We ran DFT-r2SCAN on interstitial molybdenum (Mo(i)) in Nb4N3 (I4/mmm) (remark: not checked against measurements) and found that its Mo defect formation energy (reference: elemental bulk Mo) is 7.24 eV. When one He atom in borosilicate glass with a 4:15 molar ratio of boron to silicon (model composition Si30B8O72) (at one cell's lowest site, centred 3.09 Å from the nearest atom of the undisturbed glass, closest contact He to O 3.10 Å) is calculated with r2SCAN+rVV10 (remark: not checked against measurements; the glass is a bond-switching model), the insertion energy (from the gas phase, negative when bound) is -0.04 eV and the ZPE correction to the solution energy is 0.01 eV. We ran DFT-r2SCAN on interstitial rhenium (Re(i)) in titanium nitride (Fm-3m) (remark: not checked against measurements) and found that its Re defect formation energy (reference: elemental bulk Re) is 11.11 eV. When nitrogen-site iron (Fe(N)) in zirconium nitride (Fm-3m) is calculated with DFT-r2SCAN (remark: not checked against measurements), the Fe impurity formation energy, referenced to bulk Fe and N2 is 6.50 eV. When nickel-site platinum (Pt(Ni)) in trinickel silicide (Pm-3m) (rich limits set by the pure elements or spontaneous vacancies, ignoring other compounds) is calculated with DFT-r2SCAN (remark: not checked against measurements), the solution energy of Pt under Ni-rich conditions, relative to bulk Pt is 0.17 eV and the solution energy of Pt under Si-rich conditions, relative to bulk Pt is -0.41 eV. When interstitial titanium (Ti(i)) in ruthenium monosilicide (Pm-3m) is calculated with RPBE on r2SCAN geometries (remark: not checked against measurements; it pushes an atom of Si off its site), the Ti defect formation energy (reference: elemental bulk Ti) is 5.11 eV. When an extra Ge atom in amorphous silicon oxycarbide with 9% C and no H (charge 0, mean over cells' lowest sites) is calculated with DFT-r2SCAN (remark: not checked against measurements; the glass is a bond-switching model), the formation energy in the Ge-rich limit (bulk Ge reference) is 1.52 eV and the dissolution energy with respect to a free Ge atom is -2.36 eV. When helium trapped by the ruthenium vacancy in ruthenium dioxide (P42/mnm) (He next to 6 O, including the vacancy's formation, He taken from He gas, removed Ru referred to the pure element) is calculated with r2SCAN+rVV10 on rescaled r2SCAN geometries (remark: not checked against measurements; run without spin, though r2SCAN would give the crystal moments), the E_sol (no ZPE) is 4.57 eV and the E_sol incl. r2SCAN ZPE is 4.65 eV. When Y on Sc's site in Al3Sc (Pm-3m) is calculated with optB86b-vdW on r2SCAN geometries (remark: not checked against measurements), the solution energy of Y relative to bulk Y and bulk Sc is 0.24 eV. When titanium-site scandium (Sc(Ti)) in titanium diboride (P6/mmm) is calculated with optB86b-vdW on r2SCAN geometries (remark: not checked against measurements; may not be converged with the cell's size), the solution energy of Sc relative to bulk Sc and bulk Ti is 0.53 eV. When aluminum-site molybdenum (Mo(Al)) in Ni2Al3 (P-3m1) (the lowest of the inequivalent sites, rich limits set by the pure elements or spontaneous vacancies, ignoring other compounds) is calculated with DFT-r2SCAN (remark: not checked against measurements), the solution energy of Mo under Ni-rich conditions, relative to bulk Mo is 1.37 eV and the solution energy of Mo under Al-rich conditions, relative to bulk Mo is 2.43 eV. We ran optB86b-vdW on r2SCAN geometries on titanium-site bismuth (Bi(Ti)) in Ti2AlN (P63/mmc) (remark: not checked against measurements) and found that its solution energy of Bi relative to bulk Bi and bulk Ti is 4.73 eV. When hafnium-site vanadium in hafnium diboride (P6/mmm) is calculated with DFT-r2SCAN (remark: not checked against measurements; may not be converged with the cell's size), the solution energy of V relative to bulk V and bulk Hf is 1.69 eV. When an extra Ag atom in organosilicate glass (SiCOH) with one methyl group to each Si (charge 0, mean over cells' lowest sites) is calculated with r2SCAN+rVV10 on r2SCAN geometries (remark: not checked against measurements; the glass is a bond-switching model), the formation energy in the Ag-rich limit (bulk Ag reference) is 2.62 eV and the dissolution energy with respect to a free Ag atom is -0.55 eV. When one H2O molecule in glassy MgSiO3 (at one cell's lowest site, centred 2.22 Å from the nearest atom of the undisturbed glass, closest contact H to O 1.68 Å) is calculated with r2SCAN+rVV10 (remark: not checked against measurements; a learned potential made the glass; for the intact gas, which may also react with the glass), the insertion energy (from the gas phase, negative when bound) is -1.40 eV and the ZPE correction to the solution energy is 0.13 eV. We ran PBEsol on r2SCAN geometries on aluminum-site scandium (Sc(Al)) in copper dialuminide (I4/mcm) (remark: not checked against measurements) and found that its solution energy of Sc relative to bulk Sc and bulk Al is -0.69 eV.